Computed values

| Compound | Symmetry | System | Method | Remark | Result |
|---|---|---|---|---|---|
| thermal ALD of Mo3Si on Si-terminated Mo3Si(110) from MoOCl4, then SiH3N(CH3)2 | - | doses: 10 Pa for 2 s then 100 Pa for 10 s, with 5 s purges | a mean-field microkinetic model on r2SCAN+rVV10//rev-vdW-DF2 (worse than guessing on published processes) | this model missed its lab check; some by-products' volatility is assumed; saturation is unsure, as dense layers rebuild the surface; no growth of Mo3Si, with solid C favoured; that may be false, as this functional puts deposition too far uphill | net Mo GPC at 200 °C 0.00 atoms/nm²; net Si GPC at 200 °C 0.00 atoms/nm²; net Mo GPC at 300 °C 0.00 atoms/nm²; net Si GPC at 300 °C 0.00 atoms/nm² |
| clean Co(0001) | - | ordered monolayer of the phosphonic acid C11H25O4P (R-PO(OH)2 → RPO3H* + ½ H2, R = 11-hydroxyundecyl), 3.81 molecules/nm², 1 per cell | optB88-vdW on rev-vdW-DF2 geometries | not checked against measurements; noisy by about 0.05 eV | surface work function prior to functionalisation 5.23 eV |
| MgO (magnesium oxide) | - | substitutional titanium impurity at the magnesium site, lowest-energy configuration for each charge state | hybrid DFT (HSE06) | the supercell may bias an open shell's anisotropy; a doubtful electronic state; not checked against measurements | change in defect formation energy at -1.5% volumetric strain under hydrostatic deformation, charge state 0 60 meV; change in defect formation energy at +1.5% volumetric strain under hydrostatic deformation, charge state 0 -57 meV; ΔEf at -2% biaxial strain in the (001) plane, lowest-energy defect orientation, q = 0 87 meV; ΔEf at +2% biaxial strain in the (001) plane, lowest-energy defect orientation, q = 0 -103 meV; strain-induced shift in formation energy for the lowest-energy defect orientation, uniaxial stress along [110], -1% strain, q = 0 23 meV; strain-induced shift in formation energy for the lowest-energy defect orientation, uniaxial stress along [110], +1% strain, q = 0 -25 meV |
| CuAl2 | I4/mcm | free-standing 0.99 nm thick (110) film, 9 atomic layers, both faces Al-terminated and cut 1.35 Å above the next Al layer, with 4.9 O atoms/nm² adsorbed in an ordered layer on the top face, 300 K, current along [1-1-1] | DFT (r2SCAN) | not checked against measurements | ballistic conductance per unit width at E − EF = -0.2 eV 7.00 G₀/nm; ballistic conductance per unit width at E − EF = -0.1 eV 7.50 G₀/nm; ballistic conductance per unit width at E − EF = +0.1 eV 7.21 G₀/nm; ballistic conductance per unit width at E − EF = +0.2 eV 6.92 G₀/nm |